Computed values

Q: What does PBEsol+SOC give for tetragonal BCaN$_{3}$Sr$_{2}$ (#123) (remark: doubtful)?
A: The harmonic mean of the directional hole effective masses is 0.649 m0.

Q: What does PET-OMAD-S (machine-learned potential) give for monoclinic Ag$_{2}$GeS$_{3}$SeZn (#8)?
A: The E$_{form}$ is -0.34 eV/atom.

Task: estimate the MS-B86bl result for monoclinic As$_{2}$W (#12) (biaxially strained by -1% in the (001) plane).
Answer: calculated bandgap energy 0.00 eV

Q: What does DFT-r2SCAN give for BaZnBiF (P4/nmm)?
A: The E$_{form}$ is -1.89 eV/atom.

Task: estimate the vdW-DF3-opt1 result for trigonal ordered Cs$_{1.5}$Na$_{0.5}$Mo$_{0.5}$W$_{0.5}$O$_{4}$ (#156).
Answer: cell volume per atom 19.7 Å3/atom

Q: What does DFT-HSE06 give for baddeleyite-type O$_{2}$Ti (biaxially strained by +1.5% in the (001) plane)?
A: The softest optical mode frequency at q = 0 (negative if unstable) is 113.2 cm⁻¹.

Q: What does DFT-r2SCAN give for CaLaZn4 (F-43m)?
A: The E$_{form}$ is -0.30 eV/atom.

Q: What does rigid-ion Morse (force field) give for orthorhombic O$_{3}$TiZn (#36) (-1.5% axial strain in the [010] direction) (remark: doubtful: it relaxed to a cell whose proportions differ from the given one's by over 8%)?
A: The E$_{strain}$ is 1.748 meV atom⁻¹ and the uniaxial stress (tension positive) is -3.620 GPa.

Task: estimate the PET-MAD-S 1.6 (machine-learned potential) result for rhombohedral BaBiO$_{3}$ (#148) (biaxially strained by +2.25% in the (11$\bar{2}$0) plane).
Answer: average in-plane stress (σ$_{xx}$ + σ$_{yy}$)/2 (tensile > 0) 3.178 GPa

Q: What does DFT-PBEsol give for orthorhombic PdPtRuTi (#47)?
A: The cell volume per atom is 14.2 Å3/atom.

Task: estimate the SevenNet-l3i5 (machine-learned potential) result for orthorhombic Al$_{3}$GaN$_{5}$Y (#44) (biaxially strained by +0.5% in the (100) plane).
Answer: E$_{strain}$ 0.668 meV atom⁻¹ and average in-plane stress (σ$_{xx}$ + σ$_{yy}$)/2 (tensile > 0) 1.746 GPa

Task: estimate the DFT-r2SCAN result for rhombohedral CdF$_{6}$Pb (#148).
Answer: cell volume per atom 15.6 Å3/atom

Q: What does DFT-r2SCAN give for trigonal As$_{2}$In$_{3}$N (#156) (biaxially strained by -2% in the (10$\bar{1}$0) plane)?
A: The c-axis lattice parameter is 9.870 angstrom, the ρ is 6.007 g/cm^3, the mean nearest-neighbour distance is 2.385 angstrom, the shortest bond length from In to its first coordination sphere is 2.149 angstrom, the longest In–neighbour distance in the first coordination sphere is 2.605 angstrom and the lattice strain Δd/d$_{0}$ of the (10$\bar{1}$0) planes is 2.178 %.

Q: What does SevenNet-0 (machine-learned potential) give for In6P4SbAs (Cm) (remark: without LO-TO splitting)?
A: The highest phonon wavenumber at q = 0 (without LO–TO splitting) is 304 cm⁻¹.

Q: What does DFT-PBEsol give for monoclinic N$_{4}$Ti$_{3}$ (#12)?
A: The shear modulus (VRH average) is 141.1 GPa, the modulus of elasticity (Hill average) is 350.0 GPa, the isotropic Poisson ratio (VRH) is 0.240, the polycrystalline longitudinal sound velocity is 9.539 km s⁻¹ and the isotropic aggregate V$_{S}$ is 5.578 km s⁻¹.

Q: What does MACE-MPA-0 (machine-learned potential) give for triclinic Ag$_{2}$CaSSe$_{3}$Si (#1)?
A: The Debye temperature (elastic) is 164.7 K.

Q: What does DFT-PBEsol give for trigonal Ag$_{3}$Ca$_{2}$ (#164)?
A: The calculated bandgap energy is 0.00 eV.

Q: What does rigid-ion Morse (force field) give for cubic ordered Mg$_{0.75}$Zn$_{0.25}$O (#221)?
A: The cell volume per atom is 9.4 Å3/atom.

Q: What does SG4 give for monoclinic ordered Cu$_{5}$Sn$_{0.5}$Ge$_{0.5}$ (#12) (pressurized to 1.5 GPa)?
A: The calculated bandgap energy is 0.00 eV.

Task: estimate the DFT-r2SCAN result for orthorhombic Co$_{2}$Mg$_{6}$Ni$_{3}$Rh (#71) (biaxially strained by -2% in the (001) plane).
Answer: a-axis lattice constant 4.179 angstrom, unit cell dimension b 5.912 angstrom, c-axis lattice parameter 12.94 angstrom, ρ 5.636 g/cm^3, mean nearest-neighbour distance 2.555 angstrom and shortest bond length from Mg to its first coordination sphere 2.545 angstrom

Q: What does r2SCAN+D3(BJ) give for orthorhombic ordered Rb$_{0.5}$K$_{0.5}$Sr$_{0.75}$Ca$_{0.25}$Sb (#42)?
A: The calculated bandgap energy is 1.70 eV.

Task: estimate the DFT-r2SCAN result for tetragonal Au$_{2}$CaIn$_{2}$ (#139).
Answer: calculated bandgap energy 0.00 eV

Q: What does DFT-r2SCAN give for monoclinic Bi$_{2}$FGaO$_{4}$ (#12)?
A: The harmonic mean of the directional hole effective masses is 1.064 m0.

Q: What does SevenNet-0 (machine-learned potential) give for MnC4 (Pnnm) (on the lattice of MnB4) (remark: without LO-TO splitting)?
A: The highest phonon wavenumber at q = 0 (without LO–TO splitting) is 1246 cm⁻¹.